Computed values

We ran PBE+D3(BJ) on WMo3S7Se (space group P3m1) and found that its volume is 17.6 A^3/atom.